Calculated properties

- reaction Mo(N(CH3)2)4* + O* → Mo(CH3NCH2)(N(CH3)2)3* + OH* on Mo(321): RPBE//rev-vdW-DF2 (remark: this method puts whole depositions too far uphill) reaction energy E<sub>rxn</sub>, non-interacting separate adsorbates -0.51 eV
- elementary step cyclo[C(CH<sub>2</sub>CH<sub>3</sub>)(O)CHCHCHCH]* → cyclo[C(CH<sub>2</sub>CH<sub>3</sub>)(O)CCHCHCH]* + H* on the Ru(10-15) surface: optB88-vdW//rev-vdW-DF2 (remark: not checked against measurements) reaction energy E<sub>rxn</sub>, non-interacting separate adsorbates -0.04 eV
- methylated a-SiO<sub>2</sub> (SiOCH model) with 2.8 Si-CH<sub>3</sub> and 1.4 OH per nm², reaction O-[C3H9Si]* + Ta(NtBu)(NMe2)3 → O-Ta(NtBu)(NMe2)2* + [C3H9Si]NMe2 (Ta(NtBu)(NMe2)3 = (tert-butylimido)tris(dimethylamido)tantalum) at a full inhibitor layer of (dimethylamino)trimethylsilane (bound by SiMe3(NMe2) + H* → SiC3H9* + C2H7N; 0.7 per nm²), 1.45 nm² supercell: optB88-vdW//r2SCAN+rVV10 (remark: not checked against measurements; one patch of a glass that a learned potential made; the slab may have a lower form) energy change of reaction from isolated reactants to adsorbed products -0.69 eV, reaction energy including product desorption, relative to the separated reactants -0.43 eV